DFT results

We ran a photodiode's simulation (drift-diffusion, with HSE06's gap and carriers and r2SCAN's spectrum) on GaY₃O₆ (space group Cmc2₁) (remark: for evenly absorbed light, since the calculation absorbs none) and found that its saturation photocurrent per unit area is 1508.1 A/cm².
When TbLiS₂ (space group R-3m) is calculated with a photodiode's simulation (drift-diffusion, with HSE06's gap and AMSET on r2SCAN's bands) (remark: for evenly absorbed light, since the calculation absorbs none), the saturation photocurrent per unit area is 5680.8 A/cm².
We ran a photodiode's simulation (drift-diffusion, with HSE06's gap and AMSET on r2SCAN's bands) on SmRbS₂ (space group R-3m) (remark: for evenly absorbed light, since the calculation absorbs none) and found that its saturation photocurrent per unit area is 2910.5 A/cm².